First-principles data

Task: estimate the RPBE//r²SCAN+rVV10 result for the reaction SiH2I2(g) → SiH2I* + I* (dissociative adsorption; the two halves go to neighbouring atoms of two dimers in one row) at whichever two nearby dimer atoms give the lowest path (bare Si and bare Si) on clean Si(001)-2×1 (2.36 nm² cell) (remark: r2SCAN+rVV10 missed its lab check on barriers; a lower path may exist; a state with two lone dangling bonds may have a lower, spin-polarized form).
Answer: activation barrier relative to the adsorbed state 0.23 eV, transition-state energy relative to the separated reactants 0.27 eV, reverse barrier 1.92 eV and maximum uphill energy along the reaction pathway, from any state to any later one 0.27 eV

Task: estimate the r2SCAN result for a Zn atom (with a share of the trapped electrons; neighbours O at 2.01, 2.18 and 2.45 Å; nearest metal Ga at 2.50 Å; 1.44 Å from the defect) at an O vacancy (charge 0; the missing O was bonded to 2 Ga and 1 Zn; nearest metals Zn at 1.4 Å, Ga at 1.7 Å, Ga at 2.8 Å, Ga at 3.6 Å and In at 3.7 Å) in amorphous InGaZnO4 with a low mass density of 5.24 g cm⁻³ (remark: such values missed their lab check; a learned potential made the glass).
Answer: electric quadrupole interaction constant C_Q(⁶⁷Zn) -29.7 MHz and asymmetry parameter of the nuclear quadrupole interaction 0.82

Task: estimate the rev-vdW-DF2 result for a cluster of 3 Ni atoms on a 1L h-BN sheet (lowest form found, unreacted with the surface) (remark: the same calculation in r2SCAN+rVV10 missed its lab check; a cluster changed between flat and heaped in this method).
Answer: Eb = [n E_adatom/slab − E_cluster/slab − (n − 1) E_slab]/n 1.22 eV, detachment energy of one atom to an isolated adatom 2.25 eV and energy per atom above the bulk-metal reference 2.52 eV

Q: What does RPBE//rev-vdW-DF2 give for the reaction CH2C* → CH2* + C* on Mo/Si-terminated tetragonal MoSi2(110)?
A: The forward barrier Ea,fwd, referenced to the adsorbed reactant is 1.96 eV.

Task: estimate the LAK on r²SCAN geometries result for an In atom (neighbours O at 2.14, 2.16, 2.19, 2.30, 2.37 and 2.40 Å; nearest metal Zn at 3.27 Å; 4.62 Å from the defect) at an O vacancy (charge +1; the missing O was bonded to 2 In and 1 Zn; nearest metals In at 1.9 Å, In at 2.0 Å, Zn at 2.1 Å, Zn at 3.4 Å and Zn at 3.4 Å) in non-crystalline In-Zn oxide of metal composition In:Zn = 1:1 (remark: a learned potential made the glass; it may ionize in a larger cell; this form is never the stable one in HSE06).
Answer: s-orbital spin population in the atom's PAW sphere 0.003 electrons, p-orbital spin population in the atom's PAW sphere 0.000 electrons and spin-up minus spin-down d occupation in the atom's PAW sphere 0.000 electrons

Task: estimate the r2SCAN result for Al at the Σ9 (221)[1-10] symmetric tilt grain boundary in bcc Mo (substituting for Mo 2.3 Å from the boundary plane, one solute atom per 0.89 nm²) (remark: this method missed its lab check).
Answer: ΔE_seg (bulk Mo substitutional reference, negative = exothermic segregation) -0.29 eV

Q: What does HSE06 on r²SCAN geometries give for In-doped SiGe (F-43m, 8.7×10²⁰ cm⁻³, 3.7% of Si sites substituted) (ordered alloy, periodic array of neutral dopants, at the undoped r2SCAN lattice, no spin-orbit coupling) (remark: not checked against measurements)?
A: The shift of the valence band maximum on doping, referenced to the host atomic cores is 0.293 eV, the fraction of spectral weight preserved at the valence band edge is 78 %, the indium character of the valence band edge is 8.6 %, the doping-induced conduction band edge shift (aligned at the host cores) is 0.055 eV, the CBM spectral weight is 97 % and the atom-projected weight of In at the conduction band edge EC is 1.5 %.

Task: estimate the ωB97X-D3(BJ) result for gaseous YH(OMe)2⁺ (doublet, rearranged, cation of: hydridodimethoxoyttrium).
Answer: Y-H distance (min.) 2.981 angstrom and Y-O distance (min.) 1.926 angstrom